Computed values

We ran r2SCAN on Lu₂O₂(O₂) [C2/m] (at a temperature of 300 K) and found that its κ_lat is 21 W/m·K, its lattice thermal conductivity κ_pure of isotopically pure material is 21 W/m·K, its κph with boundary scattering for 100 nm grains is 11 W/m·K, its lattice thermal diffusivity (D_lat) is 7.7 mm²/s, its volumetric heat capacity at constant volume is 2.69 MJ/(m³ K) and its heat-capacity-weighted mean anharmonic linewidth relative to frequency (%) is 1.1. When Co₃S₄ [Fd3̄m] (at a temperature of 300 K) is calculated with r2SCAN, the κ_lat is 35 W/m·K, the lattice thermal conductivity κ_pure of isotopically pure material is 36 W/m·K, the κph with boundary scattering for 100 nm grains is 14 W/m·K, the lattice thermal diffusivity (D_lat) is 15 mm²/s, the volumetric heat capacity at constant volume is 2.36 MJ/(m³ K) and the heat-capacity-weighted mean anharmonic linewidth relative to frequency (%) is 0.39. When RbCaSb [P4/nmm] (at a temperature of 600 K) is calculated with r²SCAN+rVV10, the κL along a is 0.92 W/m·K, the lattice thermal conductivity along the b axis is 0.92 W/m·K and the c-axis phonon thermal conductivity kph is 0.52 W/m·K. When NiMn₄O₈ [C2/m] (at a temperature of 300 K) is calculated with r²SCAN+U, the κL along a is 6.4 W/m·K, the lattice thermal conductivity along the b axis is 25 W/m·K and the c-axis phonon thermal conductivity kph is 9.3 W/m·K.